Calculated properties

According to PBE, Na2Al2SiGe in P4mm, tetragonal has a near-Fermi-level density of states (DOS, window half-width ≈ 0.4 eV) of 0.160 states/eV per atom.